Calculated properties

Q: What does TPSS give for a neutral Li interstitial defect in Hf3ZrO8 (space group P2/m) (supercell of 24 atoms)?
A: The computed widest band gap in the vicinity of the Fermi level is 3.765 eV and the computed gap between the highest occupied and lowest unoccupied levels is 0.000 eV.

Q: What does DFT (PBE) give for a neutral Si vacancy defect (site 3 of 4) in Ir2PtNiSi4 (space group Pm) (supercell of 32 atoms)?
A: The average DOS within approximately ±0.4 eV of the Fermi level is 0.302 states/eV per atom.

Task: estimate the WC result for a neutral Zr-on-Hf antisite in Hf3ZrNb4N8 (space group P-6m2) (supercell of 32 atoms).
Answer: average DOS within approximately ±0.4 eV of the Fermi level 0.364 states/eV per atom

Q: What does DFT (PBEsol) give for Cd2ZnS3 (space group F222)?
A: The volume is 22.8 Å³ per atom.